Computed values

## Pt₂NiZn (Pmmm, orthorhombic), FM state
LAK results
density of states N(E) averaged over approximately EF ± 0.4 eV: 0.524 states/eV per atom
spin polarization P close to the Fermi level: -52.06 %
largest single-site spin moment (m_max): 1.114 μ_B